* ZrTiSi2 in Pmn21: DFT-PBE density of states within about 0.2 eV of the Fermi level 0.301 states/eV per atom